Sr-Li-Au-Sn compound Sr3LiAu2Sn3 (R32, No. 155); PET-OMAD-S (machine-learned potential) (remark: doubtful: the cell and its end members may not have kept one structure); energy of mixing from SrLiSn and SrAuSn in the P-6m2 structure 6.667 meV/atom